Calculated properties

Formula; Symmetry; Functional; Density of states at the Fermi level with spin-orbit coupling [per eV per atom]; Cohesive energy per atom with spin-orbit coupling (SOC) [eV atom⁻¹]
monoclinic TaRh2; C2/m, #12; r2SCAN; 0.64; 6.62